Calculated properties

## Na2Ta3S6 (P-62m)
r2SCAN meta-GGA results
K$_{0}$: 69 GPa

## CoAl$_{5}$Te$_{3}$O$_{18}$ (C2/m)
r2SCAN meta-GGA results
ρ: 5.53 g/cm3
E$_{hull}$ (compound itself excluded from the hull): 0 meV per atom
cohesive energy: 5.17 eV atom⁻¹

## L12 Ni3Pt (Pm-3m)
r2SCAN, with independent particles results
thin-film extinction coefficient (k) at λ = 193 nm: 1.57
index of refraction of the film at 193 nm: 1.37

## YRu$_{2}$Si$_{2}$ (I4/mmm)
r2SCAN+rVV10 results
free-carrier plasma frequency along the direction where it is highest: 5.60 eV
plasma frequency anisotropy (ω$_{p}$,max − ω$_{p}$,min): 1.32 eV

## SrWON$_{2}$ (P3$_{1}$)
HSE06 with spin-orbit coupling results
difference between the minimum direct gap and the fundamental gap (HSE06+SOC): 0.28 eV

## CoAsTe (Pmn2$_{1}$)
r2SCAN+rVV10 results
K$_{0}$: 119 GPa

## BaMgAsH (P4/nmm), temperature: 300
Boltzmann equation in the hybrid HSE06 results
average lattice thermal conductivity at room temperature from the Boltzmann transport equation (HSE06): 5.41 W m⁻¹ K⁻¹
smallest eigenvalue of the HSE06 κ$_{l}$ tensor at room temperature: 2.62 W m⁻¹ K⁻¹
HSE06 anisotropy ratio (max/min) of the lattice thermal conductivity at room temperature: 2.6
HSE06 average phonon linewidth-to-frequency ratio at room temperature: 1.5 %
wave-like tunneling fraction of κ$_{L}$ at room temperature from the Boltzmann transport equation with HSE06: 1.23 %

## Ga$_{4}$GeSi$_{2}$As$_{6}$Se$_{3}$ (C2)
r2SCAN meta-GGA results
cell volume per atom: 23.3 Å^3/atom